Computed values

tantalum arsenide TaAs2 (C2/m, #12) by rSCAN -> calculated electronic band gap 0.00 eV
intermetallic Co2Cu (I4/mmm, #139), (100)-oriented surface, 6.4 Å slab by PW91 -> near-Fermi-level density of states (DOS, window half-width ≈ 0.2 eV) 0.903 states/eV per atom, spin polarisation in the vicinity of the Fermi level -64.30 %, largest local spin magnetic moment μ_spin 1.833 μB
lithium silver oxide LiAgO (I4/mmm, #139) by r2SCAN meta-GGA -> cell volume per atom 13.2 Å³ per atom
hafnium zirconium selenide Hf2ZrSe6 (C2/m, #12), atomically thin sheet, 2 monolayers by HSE06@PBE -> conduction band minimum below the vacuum level 4.74 eV
Al5B2P7 (Cm), Hg substituting for Al (site 1 of 3), 1 in 10 by r2SCAN+D4 -> calculated largest gap near EF 0.674 eV, calculated energy gap between occupied and unoccupied states 0.000 eV
intermetallic Pt2CuAl6 (P-3m1, #164) by PET-MAD-S 1.6 (machine-learned potential) -> elastic constant C44 42.45 GPa
wurtzite ZnSe (P63mc), (11-20) surface, 8.0 Å film by WC (remark: doubtful: it includes the strain energy of another functional's geometry) -> surface energy 0.42 J m⁻²; vs observed: ZnSe (F-43m): surface energy 0.6 J/m² ((110) face, fracture energy, fracture experiments)
AlB2P2Sb (P3m1, #156), (11-20)-oriented surface, 3.6 Å slab by DFT (PBE) -> average nearest-neighbor distance ⟨dNN⟩ 1.999 Å, film thickness t from the outermost nuclear positions 2.571 Å, separation of the closest pair of atoms 1.840 Å
copper cadmium tin oxide Cu2Cd3Sn3O8 (C2, #5), Sn-site Al (site 2 of 2), sublattice concentration 1/6 by r2SCAN meta-GGA -> calculated largest gap near EF 0.797 eV, calculated energy gap between occupied and unoccupied states 0.000 eV
wurtzite Si0.5Ge0.5, (10-10)-oriented surface, 10.3 Å thick hydrogen-passivated film by DFT (PBEsol) -> conduction band minimum below the vacuum level 3.41 eV
intermetallic CoCu2 (C2/m, #12), (100)-oriented surface, 6.1 Å slab by DFT (PBEsol) -> average nearest-neighbor distance ⟨dNN⟩ 2.471 Å, film thickness t from the outermost nuclear positions 4.164 Å, separation of the closest pair of atoms 2.471 Å
Sb2Te3 (R-3m, #166), neutral Sb vacancy, Te-rich limit, 35-atom supercell by MACE-MPA-0+D3(BJ) (machine-learned potential) -> formation energy E_f 0.58 eV